DFT results

[OFR2] Pt5MgAs [P4/mmm, tetragonal], Mg-site Ag (Ag_Mg), 1 out of 4: density of states N(E) averaged over approximately EF ± 0.4 eV = 0.520 states/eV per atom
[HSE] RhCo2Ni3Al6 [Amm2], Fe substituting for Co (site 2 of 2), 1 in 4: density of states N(E) averaged over approximately EF ± 0.4 eV = 0.275 states/eV per atom
[HSE] Si5C7 [Pmm2, orthorhombic], neutral Si-on-C antisite defect (Si_C) (site 6 of 7), 48-atom supercell: density of states N(E) averaged over approximately EF ± 0.4 eV = 0.095 states/eV per atom
[GGA-PBEsol] W4C3 [I4/mmm, tetragonal]: density of states N(E) averaged over approximately EF ± 0.4 eV = 0.396 states/eV per atom
[r²SCAN+D3(BJ)] CuScY [P31m, trigonal]: density of states N(E) averaged over approximately EF ± 0.4 eV = 0.690 states/eV per atom
[HSE] β-W-type InNb3, Nb-site Mo (Mo_Nb), 1 out of 24: density of states N(E) averaged over approximately EF ± 0.4 eV = 0.956 states/eV per atom
[r²SCAN+rVV10] CuTi2H2 [I4/mmm, tetragonal], Cu-site Au (Au_Cu), 1 out of 5: density of states N(E) averaged over approximately EF ± 0.4 eV = 0.716 states/eV per atom
[GGA-PBEsol] In3Pt12Fe [P4/mmm, tetragonal], neutral Fe-on-Pt antisite defect (Fe_Pt) (site 4 of 5), 32-atom supercell: density of states N(E) averaged over approximately EF ± 0.4 eV = 0.690 states/eV per atom, DOS spin polarization near EF = -3.93 %, net spin magnetization integrated over the cell = 11.78 Bohr magnetons, maximum spin magnetic moment on a single atom = 3.221 Bohr magnetons
[r²SCAN] Sn2Rh [I4/mcm, tetragonal], Sn-site Sc (Sc_Sn), 1 out of 16: density of states N(E) averaged over approximately EF ± 0.4 eV = 0.368 states/eV per atom
[HSE] Al6VNb [P4/mmm, tetragonal], vanadium-site Ti (Ti_V), 1 out of 4: density of states N(E) averaged over approximately EF ± 0.4 eV = 0.185 states/eV per atom
[r²SCAN] Al2FeRu [Fm-3m, cubic], Al-site Si (Si_Al), 1 out of 16 (remark: doubtful: the cells may differ in a second way, such as a distortion that only some of them made, so their differences needn't come from the stated change): density of states N(E) averaged over approximately EF ± 0.4 eV = 0.424 states/eV per atom, DOS spin polarization near EF = -17.24 %, net spin magnetization integrated over the cell = 7.452 Bohr magnetons, maximum spin magnetic moment on a single atom = 2.383 Bohr magnetons
[GGA-PBEsol] BaSr2Ag12 [Fmmm]: density of states N(E) averaged over approximately EF ± 0.4 eV = 0.349 states/eV per atom, E_mix (ref. SrAg4 and BaAg4, both I4/mmm) = 3.427 meV/atom
[vdW-DF2] Ti2Co2Ni2GaAl [P-4m2]: density of states N(E) averaged over approximately EF ± 0.4 eV = 0.913 states/eV per atom, DOS spin polarization near EF = -2.65 %, maximum spin magnetic moment on a single atom = 0.233 Bohr magnetons
[HSE] Fe4MoHf [F-43m, cubic], Hf-site Zr (Zr_Hf), 1 out of 4: density of states N(E) averaged over approximately EF ± 0.4 eV = 0.455 states/eV per atom, DOS spin polarization near EF = 50.05 %, net spin magnetization integrated over the cell = 40.9 Bohr magnetons, maximum spin magnetic moment on a single atom = 2.932 Bohr magnetons
[HSE] GaAg2 [P-62m, hexagonal]: density of states N(E) averaged over approximately EF ± 0.4 eV = 0.289 states/eV per atom
[OFR2] PdPt6Mg [Fm-3m, cubic]: density of states N(E) averaged over approximately EF ± 0.4 eV = 0.996 states/eV per atom
[v2-sregTM] Ga2RhSr6 [P31m, trigonal], Ga-site In (In_Ga), 1 out of 6: density of states N(E) averaged over approximately EF ± 0.4 eV = 0.754 states/eV per atom
[optPBE-vdW] PdTi3 [Pm-3n, cubic], Pd-site Ag (Ag_Pd), 1 out of 8: density of states N(E) averaged over approximately EF ± 0.4 eV = 1.384 states/eV per atom
[AM05] AlCr3Hf2 [R-3m, rhombohedral], Al-site Zn (Zn_Al), 1 out of 4: density of states N(E) averaged over approximately EF ± 0.4 eV = 1.123 states/eV per atom
[HSE] AlZr6O [R-3, rhombohedral], neutral O monovacancy (V_O), 32-atom supercell: density of states N(E) averaged over approximately EF ± 0.4 eV = 0.697 states/eV per atom
[GGA-PBEsol] Sc5O2 [P-1, triclinic], Sc-site vanadium (site 3 of 3), 1 out of 20: density of states N(E) averaged over approximately EF ± 0.4 eV = 0.995 states/eV per atom
[GGA-PBEsol] Mo2NbHf3N6 [R3, rhombohedral], Nb-site Ta (Ta_Nb), 1 out of 4: density of states N(E) averaged over approximately EF ± 0.4 eV = 0.265 states/eV per atom
[GGA-PBEsol] Ni3FeB2 [C2, monoclinic], neutral B monovacancy (V_B) (next to 2 B, 4 Fe and 4 Ni), 36-atom supercell: density of states N(E) averaged over approximately EF ± 0.4 eV = 0.722 states/eV per atom, DOS spin polarization near EF = -24.33 %, net spin magnetization integrated over the cell = 14.87 Bohr magnetons, maximum spin magnetic moment on a single atom = 2.233 Bohr magnetons
[r²SCAN] NiIr3Si2 [P-4m2, tetragonal], neutral Ni monovacancy (V_Ni), 24-atom supercell: density of states N(E) averaged over approximately EF ± 0.4 eV = 0.634 states/eV per atom
[SCAN+rVV10] Mn2Cr3V3 [Pmmm, orthorhombic], neutral vanadium monovacancy (v_V) (site 3 of 3), 32-atom supercell: density of states N(E) averaged over approximately EF ± 0.4 eV = 0.723 states/eV per atom
[AM05] Pt8SrBaB2 [P6/mmm, hexagonal], neutral interstitial Ba (Ba_i), 36-atom supercell (remark: doubtful: a label or description may not fit the structure that was computed): density of states N(E) averaged over approximately EF ± 0.4 eV = 0.467 states/eV per atom
[GGA-PBEsol] TiZr2C3 [I4/mmm, tetragonal]: density of states N(E) averaged over approximately EF ± 0.4 eV = 0.157 states/eV per atom
[OFR2] Tl3In3Ga2C6 [Pm]: density of states N(E) averaged over approximately EF ± 0.4 eV = 0.162 states/eV per atom
[r²SCAN-L] ZnNiIrBa [R3m, rhombohedral], Zn-site Au (Au_Zn), 1 out of 8: density of states N(E) averaged over approximately EF ± 0.4 eV = 0.688 states/eV per atom
[LDA] Zr5Te4 [I4/m, tetragonal]: density of states N(E) averaged over approximately EF ± 0.4 eV = 0.692 states/eV per atom
[rev-vdW-DF2] Sn2In3IrLa3 [P-62m, hexagonal], La-site Y (Y_La), doped with 16.7% yttrium: density of states N(E) averaged over approximately EF ± 0.4 eV = 0.426 states/eV per atom
[r²SCAN] Zr4Hf2CN5 [Pmmm, orthorhombic]: density of states N(E) averaged over approximately EF ± 0.4 eV = 0.301 states/eV per atom